{"compound": "NiO2", "space_group": "P2/m", "method": "r2SCAN", "net spin moment [μ_B/atom]": 0.0}
{"compound": "ordered ZnTe0.5S0.5", "space_group": "No. 122", "method": "an optimally tuned hybrid with spin-orbit coupling", "theoretical Eg [eV]": 2.9, "experiment": "ZnTe0.5S0.5 (alloy): band gap = 2.36 eV"}
{"compound": "FeAlB2O6", "space_group": "No. 155", "method": "r2SCAN+U", "net spin moment [μ_B/atom]": 0.0}
{"compound": "SiSeS", "space_group": "No. 33", "method": "HSE06+D3", "theoretical Eg [eV]": 3.1}
{"compound": "MoBS3", "space_group": "No. 164", "method": "r2SCAN+rVV10", "shear modulus G [GPa]": 42, "tensile modulus [GPa]": 102}
{"compound": "Zr2Nb4Pb", "space_group": "I4/mmm", "method": "r2SCAN", "r2SCAN logarithmically averaged phonon energy ħω_log [meV]": 13.2, "r2SCAN London penetration depth λL in the clean limit [nm]": 58, "clean-limit coherence length (r2SCAN) [nm]": 42, "relative spread of the superconducting gap Δk across the Fermi surface in r2SCAN [%]": 54, "λ⟨ω²⟩ (r2SCAN) [meV²]": 227, "defect-free depairing current density jdp [MA/cm²]": 73}
{"compound": "C3H5NS2", "space_group": "No. 2", "method": "HSE06", "theoretical smallest direct gap [eV]": 3.82}
{"compound": "YScMg2B2 (yttrium scandium magnesium boride)", "space_group": "No. 115", "method": "HSE06", "theoretical Eg [eV]": 0.0}
{"compound": "intermetallic Mn7Co", "space_group": "No. 229", "method": "Meep, on r2SCAN", "WGP extinction ratio at 193 nm [dB]": 10.6, "wire-grid transmission for the passed polarisation at 193 nm [%]": 24}
{"compound": "Al5CN4", "space_group": "No. 160", "method": "r2SCAN", "shear modulus G [GPa]": 99, "tensile modulus [GPa]": 255}
{"compound": "neodymium heptatantalate", "space_group": "No. 1", "method": "HSE06", "ρ_calc [g/cc]": 7.85, "E_compound − E_competing phases [meV per atom]": 21}
{"compound": "CsBr2Cl5", "space_group": "P-1", "system": "(01-2) surface", "method": "r2SCAN+rVV10", "surface formation energy [J m⁻²]": 0.2}
{"compound": "KO2", "space_group": "Cmce", "method": "HSE06+D3", "theoretical Eg [eV]": 2.4}
{"compound": "KVCl6", "space_group": "C2/c", "system": "(10-1) surface", "method": "r2SCAN+rVV10", "ionisation energy [eV]": 7.6}
{"compound": "KHg", "space_group": "P-1", "method": "r2SCAN", "ΔEf [eV per atom]": -0.3, "experiment": "formation enthalpy = -56.1 kJ/mol"}
{"compound": "LaIrAs (lanthanum iridium arsenide)", "space_group": "No. 109", "method": "r2SCAN, from the optical spectrum", "Drude plasma frequency [eV]": 3.05}